Computed values

The etch step (*Si)2SiF2 + H2O(g) → (*Si)SiF2(OH) + *SiH (H2O breaking the Si-Si back bond; once the site has reacted with 1 HF) on silicon (100)-(2×1) with a single hydrogen on each dimer atom (1.18 nm^2 surface supercell) was studied in r2SCAN+rVV10 (remark: not checked against measurements), where its binding energy of the reactant on the surface before reaction (negative if bound) equals -0.26 eV and its energy of reaction, separated reactants to product equals -0.87 eV.
The etch step ClF3(g) → ClF2 (near the surface, with no covalent bond to it) + F (held as an anion, near the surface but with no covalent bond to it), with none of the surface's bonds parted (the first reaction of ClF3 near the Si-N back bond (to *NH) of (*N)2(*NH)SiF) on β-Si3N4(0001) with 6.0 NH2 and 6.0 NH per nm² (1.50 nm² cell) was studied in rev-vdW-DF2//r2SCAN+rVV10 (remark: not checked against measurements), where its binding energy of the reactant on the surface before reaction (negative if bound) equals -0.49 eV and its energy of reaction, separated reactants to product equals -0.84 eV.